Simulation summary

1. low-density a-InGaZnO₄ (ρ = 5.24 g/cm³), Zn atom (bonded to 4 O at 1.94 to 2.00 Å), defect-free, melt-quenched sample 7: r2SCAN with semicore states (remark: such values missed their lab check; a learned potential made the glass) ⁶⁷Zn quadrupole coupling C_Q (eQV_zz/h) -10.5 MHz